Computed values

zinc-blende InP (F-43m), C on P's site; hybrid DFT (HSE06) (remark: shallow levels aren't counted); sole stable charge state q -1 e
CuAu-type In₀.₅Ga₀.₅As, Si(In)-Zn(Ga), chemically ordered alloy; hybrid DFT (HSE06) (remark: shallow levels aren't counted); sole stable charge state q 0 e
InGaZnO₄ (indium gallium zinc oxide) (P2/m), Al(Ga)-Hᵢ, chemically ordered alloy; hybrid DFT (HSE06) (remark: shallow levels aren't counted); sole stable charge state q 1 e
diamond cubic Si (Fd-3m), C on Si's site next to interstitial Ni; hybrid DFT (HSE06) (remark: shallow levels aren't counted); sole stable charge state q 0 e
germanium-I, In(Ge)-Sb(Ge); hybrid DFT (HSE06) (remark: shallow levels aren't counted); sole stable charge state q 0 e
wurtzite GaN (P63mc), S on N's site next to Si on Ga's site; hybrid DFT (HSE06) (remark: shallow levels aren't counted); sole stable charge state q 2 e
zinc-blende SiGe (F-43m), B on Ge's site next to Sb on Si's site, an ordered alloy; hybrid DFT (HSE06) (remark: shallow levels aren't counted); sole stable charge state q 0 e
wurtzite ZnO (P63mc), In on Zn's site next to Si on Zn's site; hybrid DFT (HSE06) (remark: shallow levels aren't counted); sole stable charge state q 3 e